Computed values

PBEsol run on In2Pd (I4/mcm, No. 140), neutral missing palladium atom (v_Pd), 24-site supercell, μ_Pd at the Pd-rich limit finished: formation energy = 1.6 eV
r2SCAN run on SnCaBa2Te4 (P2/m, No. 10), neutral missing calcium atom (v_Ca), 32-atom supercell, referenced to the pure elements finished: formation energy = 5.8 eV
r2SCAN run on Cu5U (F-43m, No. 216), neutral missing uranium atom (v_U), 24-site supercell, μ_U at the U-rich limit (remark: doubtful) finished: formation energy = -0.9 eV
r2SCAN run on V5P3N (P63/mcm, No. 193), neutral interstitial oxygen (O_i), 36-atom supercell, referenced to the pure elements finished: formation energy = 2.2 eV